{"compound": "Ru3NiAl4", "space_group": "Cmmm, orthorhombic", "system": "+1.6% axial strain in the [001] direction", "method": "DFT (LDA)", "electronic DOS in a window of about ±0.2 eV centered on the Fermi energy [states/eV per atom]": 0.528}
{"compound": "MgZrPdAg", "space_group": "F-43m, cubic", "system": "at the lattice parameters of MgZrPdZn", "method": "DFT-r2SCAN", "electronic DOS in a window of about ±0.2 eV centered on the Fermi energy [states/eV per atom]": 0.699, "average vF [10⁵ m/s]": 4.376, "polycrystalline shear modulus in the Voigt-Reuss-Hill approximation [GPa]": 37.42, "Hill Young's modulus EH [GPa]": 103.2, "stiffness matrix element C11 [GPa]": 175.7, "stiffness matrix element C12 [GPa]": 126.3}